Computed values

An O atom (bonded to 1 In and 2 Ga at 1.85 to 2.10 Å) in amorphous InGaZnO4 cooled from the melt at 3 K/ps (sample 5, generated by quenching, no defect introduced) was studied in LAK on r2SCAN geometries (remark: such values missed their lab check; a learned potential made the glass), where its quadrupole coupling C_Q of ¹⁷O equals 2.93 MHz.